cluster of 2 Cu atoms on freestanding single-layer MoS₂ with one S vacancy per 16 top-layer S sites (lowest form found, unreacted with the surface) was studied in HSE06+D3(BJ)//r²SCAN+rVV10 (remark: the same calculation in r2SCAN+rVV10 missed its lab check; a much lower form may have been missed), where its average energy per atom needed to remove all atoms of the cluster from the surface to vacuum as free atoms equals 2.78 eV.